formula & case & method & remark & result \\
\hline
MgZnO$_2$:In (space group Pmc2₁) with In substituting 6.25% of Mg, [In_Mg] = 1.3×10²¹ cm⁻³ & ordered alloy, neutral dopants in a periodic supercell, undoped r2SCAN lattice parameters, without SOC & TASK on r2SCAN geometries & not checked against measurements & E$_F$ − E$_C$ (rigid-band approximation, undoped host at the same electron concentration) 1.021 eV; density of states at E$_F$ with the host bands unperturbed and E$_F$ shifted to give the same electron concentration 2.3e+21 per eV per cm³ \\
heavily hafnium-doped GaN (P63mc, 2.78% of the gallium replaced, 1.2×10²¹ dopant atoms/cm³) & periodic dopants in the neutral charge state, lattice vectors of the r2SCAN-relaxed undoped host, spin-orbit effects omitted & HSE06 on r2SCAN geometries & not checked against measurements & Fermi level position above the CBM (pristine host, same electron density, compensating jellium) 1.370 eV \\
GaAlAs2 (P-4m2) with Te on 1.56% of the As sites (3.4×10²⁰ cm⁻³) & ordered alloy, periodic array of neutral dopants, at the undoped r2SCAN lattice, no spin-orbit coupling & TASK on r2SCAN geometries & not checked against measurements & E$_F$ − E$_C$ (rigid-band approximation, undoped host at the same electron concentration) 0.369 eV; density of states at E$_F$ with the host bands unperturbed and E$_F$ shifted to give the same electron concentration 2.9e+21 per eV per cm³ \\
Si-doped InGaZnO$_4$ (R3m, 4% of Zn sites, 4.9×10²⁰ cm⁻³) & gallium and zinc occupying different crystal layers, neutral dopant superlattice, r2SCAN cell parameters of the undoped host, site symmetry m (C$_s$), SOC excluded & LAK on r2SCAN geometries & not checked against measurements & Fermi level position above the CBM (pristine host, same electron density, compensating jellium) 1.109 eV \\
S-substituted AlP (F-43m, 3.12% S occupancy on the P site, 7.6×10²⁰ cm⁻³) & periodic dopants in the neutral charge state, lattice vectors of the r2SCAN-relaxed undoped host, spin-orbit effects omitted & TASK on r2SCAN geometries & not checked against measurements & Fermi level position with respect to the conduction band edge (E$_F$ − E$_c$) 0.360 eV \\
MgZnO2 (Pmc21) with Zr on 3.12% of the Mg sites (6.6×10²⁰ cm⁻³) & ordered alloy, periodic array of neutral dopants, at the undoped r2SCAN lattice, no spin-orbit coupling & r2SCAN & not checked against measurements & Fermi level position with respect to the conduction band edge (E$_F$ − E$_c$) 1.090 eV \\
ZnTe (F-43m) with I on 3.12% of the Te sites (5.6×10²⁰ cm⁻³) & periodic array of neutral dopants, at the undoped r2SCAN+rVV10 lattice, no spin-orbit coupling & r2SCAN & not checked against measurements; the sampled k-points may miss some valleys & Fermi level position above the CBM (pristine host, same electron density, compensating jellium) 0.576 eV \\
Te-substituted AlAs (F-43m, 1.56% Te occupancy on the As site, 3.4×10²⁰ cm⁻³) & periodic dopants in the neutral charge state, lattice vectors of the r2SCAN-relaxed undoped host, spin-orbit effects omitted & r2SCAN & not checked against measurements & Fermi level position above the CBM (pristine host, same electron density, compensating jellium) 0.219 eV \\
Hf-doped InGaZnO$_4$ (R3m, 4% of In sites, 4.9×10²⁰ cm⁻³) & Ga and Zn in separate layers, periodic neutral dopants, undoped r2SCAN lattice, site symmetry 3m, no SOC & TASK on r2SCAN geometries & not checked against measurements; another form is close in energy, and other methods may prefer it & Fermi level position with respect to the conduction band edge (E$_F$ − E$_c$) 0.706 eV \\
AlP:S (F-43m, [S] = 1.5×10²¹ cm⁻³, 6.25% of the P sublattice) & periodic dopants in the neutral charge state, lattice vectors of the r2SCAN-relaxed undoped host, spin-orbit effects omitted & HSE06 on r2SCAN geometries & not checked against measurements & Fermi level position above the CBM (pristine host, same electron density, compensating jellium) 0.548 eV \\
InGaZnO4 (R3m) with P on 11.1% of the Ga sites (1.4×10²¹ cm⁻³) & crystal with Ga and Zn in separate layers, periodic array of neutral dopants, at the undoped r2SCAN lattice, site symmetry m, no spin-orbit coupling & HSE06 on r2SCAN geometries & not checked against measurements; another form is close in energy, and other methods may prefer it & Fermi level position above the CBM (pristine host, same electron density, compensating jellium) 2.001 eV \\
Se-substituted AlAs (F-43m, 3.12% Se occupancy on the As site, 6.8×10²⁰ cm⁻³) & periodic dopants in the neutral charge state, lattice vectors of the r2SCAN-relaxed undoped host, spin-orbit effects omitted & HSE06 on r2SCAN geometries & not checked against measurements & Fermi level position above the CBM (pristine host, same electron density, compensating jellium) 0.344 eV \\
Al-substituted CdTe (F-43m, 3.12% Al occupancy on the Cd site, 4.5×10²⁰ cm⁻³) & ordered doping with neutral centers, lattice parameters constrained to undoped r2SCAN+rVV10 values, excluding spin-orbit coupling & LAK on r2SCAN geometries & not checked against measurements; the sampled k-points may miss some valleys & Fermi level position above the CBM (pristine host, same electron density, compensating jellium) 0.967 eV \\
heavily bismuth-doped ZnO (P63mc, 2.78% of the zinc replaced, 1.2×10²¹ dopant atoms/cm³) & periodic dopants in the neutral charge state, lattice vectors of the r2SCAN-relaxed undoped host, spin-orbit effects omitted & HSE06 on r2SCAN geometries & not checked against measurements & Fermi level position above the CBM (pristine host, same electron density, compensating jellium) 1.214 eV \\
CdSe:I (wurtzite, P63mc) with I_Se on 6.25% of the Se sublattice, 1.1×10²¹ cm⁻³ & ordered doping with neutral centers, lattice parameters constrained to undoped r2SCAN+rVV10 values, excluding spin-orbit coupling & TASK on r2SCAN geometries & not checked against measurements & Fermi level position with respect to the conduction band edge (E$_F$ − E$_c$) 1.336 eV \\
Ta-substituted anatase TiO$_2$ (I41/amd) ([Ta] = 1.8×10²¹ cm⁻³, 6.25% of Ti sites) & periodic dopants in the neutral charge state, lattice vectors of the r2SCAN-relaxed undoped host, spin-orbit effects omitted & LAK on r2SCAN geometries & not checked against measurements & E$_F$ − E$_C$ (rigid-band approximation, undoped host at the same electron concentration) 0.437 eV; density of states at E$_F$ with the host bands unperturbed and E$_F$ shifted to give the same electron concentration 8.8e+21 per eV per cm³ \\
wurtzite CdS (P63mc) with In on 2.78% of the Cd sites (5.5×10²⁰ cm⁻³) & periodic array of neutral dopants, at the undoped r2SCAN+rVV10 lattice, no spin-orbit coupling & LAK on r2SCAN geometries & not checked against measurements & E$_F$ − E$_C$ (rigid-band approximation, undoped host at the same electron concentration) 0.887 eV; density of states at E$_F$ with the host bands unperturbed and E$_F$ shifted to give the same electron concentration 1.3e+21 per eV per cm³ \\
iodine-doped cubic-phase ZnS (F-43m) (I on 1.56% of S sites, 4.0×10²⁰ I atoms per cm³) & periodic dopants in the neutral charge state, lattice vectors of the r2SCAN-relaxed undoped host, spin-orbit effects omitted & TASK on r2SCAN geometries & not checked against measurements & Fermi level position above the CBM (pristine host, same electron density, compensating jellium) 0.641 eV \\
BP:Se (F-43m, [Se] = 2.7×10²¹ cm⁻³, 6.25% of the P sublattice) & periodic dopants in the neutral charge state, lattice vectors of the r2SCAN-relaxed undoped host, spin-orbit effects omitted & LAK on r2SCAN geometries & not checked against measurements & Fermi level position above the CBM (pristine host, same electron density, compensating jellium) 0.462 eV \\
antimony-doped R3m InGaZnO$_4$ with a dopant concentration of 3.1×10²¹ cm⁻³ (25% of the zinc sites) & crystal with Ga and Zn on separate layers, periodic array of neutral dopants, at the pristine r2SCAN lattice, dopant site point group 1, spin-orbit coupling not included & r2SCAN & not checked against measurements; the host is distorted throughout the cell; another form is close in energy, and other methods may prefer it & Fermi level position above the CBM (pristine host, same electron density, compensating jellium) 1.997 eV \\
MgZnO2 (Pmc21) with Ce on 6.25% of the Zn sites (1.3×10²¹ cm⁻³) & ordered alloy, periodic array of neutral dopants, at the undoped r2SCAN lattice, no spin-orbit coupling & HSE06 on r2SCAN geometries & not checked against measurements & Fermi level position above the CBM (pristine host, same electron density, compensating jellium) 1.144 eV \\
Sn-substituted BP (F-43m, 1.56% Sn occupancy on the B site, 6.7×10²⁰ cm⁻³) & periodic dopants in the neutral charge state, lattice vectors of the r2SCAN-relaxed undoped host, spin-orbit effects omitted & TASK on r2SCAN geometries & not checked against measurements & E$_F$ − E$_C$ (rigid-band approximation, undoped host at the same electron concentration) 0.199 eV; density of states at E$_F$ with the host bands unperturbed and E$_F$ shifted to give the same electron concentration 4.9e+21 per eV per cm³ \\
BAs:C (F-43m, [C] = 2.3×10²¹ cm⁻³, 6.25% of the B sublattice) & periodic dopants in the neutral charge state, lattice vectors of the r2SCAN-relaxed undoped host, spin-orbit effects omitted & HSE06 on r2SCAN geometries & not checked against measurements; the band is ill-defined at some k-points; the Fermi level is uncertain & Fermi level position with respect to the conduction band edge (E$_F$ − E$_c$) 0.426 eV \\
Zn$_2$SnO$_4$ (P$_{4122}$) with 25% Sb substitution for Sn (3.1×10²¹ cm⁻³) & periodic dopants in the neutral charge state, lattice vectors of the r2SCAN-relaxed undoped host, spin-orbit effects omitted & HSE06 on r2SCAN geometries & not checked against measurements & E$_F$ − E$_C$ (rigid-band approximation, undoped host at the same electron concentration) 1.938 eV; density of states at E$_F$ with the host bands unperturbed and E$_F$ shifted to give the same electron concentration 3.4e+21 per eV per cm³ \\